According to HISS, the Ge dangling bond backed by Si_2Ge, with added F, in the interface region of SiO₂ on a strain-relaxed Si₀.₇₅Ge₀.₂₅(001) substrate (located in Si₀.₇₅Ge₀.₂₅, interface 1 at a distance of 0.9 Å) (remark: one site in one model; shallow levels aren't counted; a lower structure may be missing) has an equilibrium defect charge state across the full band gap of Si₀.₇₅Ge₀.₂₅ of 0.00 e.